Relaxed structures from a DFT study of monolayer SnSe2 on a polar monolayer of α-In2Se3-type Al2Se3; 1×1 on 1×1 cells, the polar layer strained to fit

They can include metastable forms, forms that only their symmetry keeps from distorting, and reference structures, such as a clean host or a free molecule. Many lattices were held, and may come from another functional.

A free-standing sheet (2 Al, 5 Se and 1 Sn atoms), loosely relaxed in rev-vdW-DF2:
8
Lattice="3.3242 -1.9192 0 3.3242 1.9192 0 0 0 27" pbc="T T F"
Se 4.432 0 6.89
Al 0 0 7.993
Se 0 0 10.321
Al 2.216 0 11.89
Se 4.432 0 13.095
Se 4.432 0 16.92
Sn 0 0 18.529
Se 2.216 0 20.135

A free-standing sheet (2 Al, 5 Se and 1 Sn atoms), loosely relaxed in rev-vdW-DF2:
8
Lattice="3.3242 -1.9192 0 3.3242 1.9192 0 0 0 27" pbc="T T F"
Se 4.432 0 7.231
Al 0 0 8.335
Se 0 0 10.664
Al 2.216 0 12.23
Se 4.432 0 13.434
Se 2.216 0 16.597
Sn 4.432 0 18.203
Se 0 0 19.806

A free-standing sheet (2 Al, 5 Se and 1 Sn atoms), loosely relaxed in rev-vdW-DF2:
8
Lattice="3.3242 -1.9192 0 3.3242 1.9192 0 0 0 27" pbc="T T F"
Se 4.432 0 7.254
Al 0 0 8.357
Se 0 0 10.686
Al 2.216 0 12.252
Se 4.432 0 13.46
Se 2.216 0 16.556
Sn 0 0 18.165
Se 4.432 0 19.77

A free-standing sheet (2 Al, 5 Se and 1 Sn atoms), loosely relaxed in rev-vdW-DF2:
8
Lattice="3.3242 -1.9192 0 3.3242 1.9192 0 0 0 27" pbc="T T F"
Se 4.432 0 7.259
Al 0 0 8.362
Se 0 0 10.69
Al 2.216 0 12.257
Se 4.432 0 13.463
Se 0 0 16.55
Sn 4.432 0 18.158
Se 2.216 0 19.76

A free-standing sheet (2 Al, 5 Se and 1 Sn atoms), loosely relaxed in rev-vdW-DF2:
8
Lattice="3.3242 -1.9192 0 3.3242 1.9192 0 0 0 27" pbc="T T F"
Se 4.432 0 6.886
Al 0 0 7.99
Se 0 0 10.317
Al 2.216 0 11.886
Se 4.432 0 13.09
Se 4.432 0 16.927
Sn 2.216 0 18.536
Se 0 0 20.141

A free-standing sheet (2 Al, 5 Se and 1 Sn atoms), relaxed in r2SCAN+rVV10:
8
Lattice="3.3045 -1.9078 0 3.3045 1.9078 0 0 0 27" pbc="T T F"
Se 4.406 0 7.269
Al 0 0 8.351
Se 0 0 10.655
Al 2.203 0 12.229
Se 4.406 0 13.412
Se 0 0 16.616
Sn 2.203 0 18.197
Se 4.406 0 19.777

A free-standing sheet (2 Al, 5 Se and 1 Sn atoms), loosely relaxed in rev-vdW-DF2:
8
Lattice="3.3242 -1.9192 0 3.3242 1.9192 0 0 0 27" pbc="T T F"
Se 2.216 0 7.231
Al 0 0 8.44
Se 4.432 0 10.004
Al 4.432 0 12.337
Se 2.216 0 13.436
Se 4.432 0 16.59
Sn 0 0 18.199
Se 2.216 0 19.802

A free-standing sheet (2 Al, 5 Se and 1 Sn atoms), loosely relaxed in rev-vdW-DF2:
8
Lattice="3.3242 -1.9192 0 3.3242 1.9192 0 0 0 27" pbc="T T F"
Se 2.216 0 6.881
Al 0 0 8.089
Se 4.432 0 9.654
Al 4.432 0 11.986
Se 2.216 0 13.086
Se 2.216 0 16.931
Sn 4.432 0 18.541
Se 0 0 20.145

A free-standing sheet (2 Al, 5 Se and 1 Sn atoms), loosely relaxed in rev-vdW-DF2:
8
Lattice="3.3242 -1.9192 0 3.3242 1.9192 0 0 0 27" pbc="T T F"
Se 2.216 0 7.237
Al 0 0 8.448
Se 4.432 0 10.009
Al 4.432 0 12.344
Se 2.216 0 13.441
Se 0 0 16.58
Sn 2.216 0 18.19
Se 4.432 0 19.791

A free-standing sheet (2 Al, 5 Se and 1 Sn atoms), loosely relaxed in rev-vdW-DF2:
8
Lattice="3.3242 -1.9192 0 3.3242 1.9192 0 0 0 27" pbc="T T F"
Se 2.216 0 6.88
Al 0 0 8.088
Se 4.432 0 9.654
Al 4.432 0 11.985
Se 2.216 0 13.085
Se 2.216 0 16.932
Sn 0 0 18.542
Se 4.432 0 20.146

A free-standing sheet (2 Al, 5 Se and 1 Sn atoms), loosely relaxed in rev-vdW-DF2:
8
Lattice="3.3242 -1.9192 0 3.3242 1.9192 0 0 0 27" pbc="T T F"
Se 2.216 0 7.219
Al 0 0 8.429
Se 4.432 0 9.991
Al 4.432 0 12.326
Se 2.216 0 13.422
Se 4.432 0 16.611
Sn 2.216 0 18.221
Se 0 0 19.822

A free-standing sheet (2 Al, 5 Se and 1 Sn atoms), relaxed in r2SCAN+rVV10:
8
Lattice="3.3045 -1.9078 0 3.3045 1.9078 0 0 0 27" pbc="T T F"
Se 2.203 0 7.255
Al 0 0 8.44
Se 4.406 0 10.013
Al 4.406 0 12.318
Se 2.203 0 13.397
Se 0 0 16.637
Sn 4.406 0 18.219
Se 2.203 0 19.799

A free-standing sheet (2 Al, 5 Se and 1 Sn atoms), relaxed in rev-vdW-DF2:
8
Lattice="3.3242 -1.9192 0 3.3242 1.9192 0 0 0 27" pbc="T T F"
Se 4.432 0 7.271
Al 0 0 8.375
Se 0 0 10.703
Al 2.216 0 12.27
Se 4.432 0 13.476
Se 0 0 16.528
Sn 2.216 0 18.136
Se 4.432 0 19.74

A free-standing sheet (2 Al, 5 Se and 1 Sn atoms), relaxed in rev-vdW-DF2:
8
Lattice="3.3242 -1.9192 0 3.3242 1.9192 0 0 0 27" pbc="T T F"
Se 2.216 0 7.247
Al 0 0 8.455
Se 4.432 0 10.019
Al 4.432 0 12.351
Se 2.216 0 13.451
Se 0 0 16.565
Sn 4.432 0 18.174
Se 2.216 0 19.777

A free-standing sheet (2 Al, 5 Se and 1 Sn atoms), relaxed in optB86b-vdW:
8
Lattice="3.3177 -1.9155 0 3.3177 1.9155 0 0 0 27" pbc="T T F"
Se 4.424 0 7.263
Al 0 0 8.37
Se 0 0 10.698
Al 2.212 0 12.265
Se 4.424 0 13.473
Se 0 0 16.539
Sn 2.212 0 18.147
Se 4.424 0 19.752

A free-standing sheet (2 Al, 5 Se and 1 Sn atoms), relaxed in optB86b-vdW:
8
Lattice="3.3177 -1.9155 0 3.3177 1.9155 0 0 0 27" pbc="T T F"
Se 2.212 0 7.239
Al 0 0 8.45
Se 4.424 0 10.014
Al 4.424 0 12.345
Se 2.212 0 13.449
Se 0 0 16.575
Sn 4.424 0 18.184
Se 2.212 0 19.787
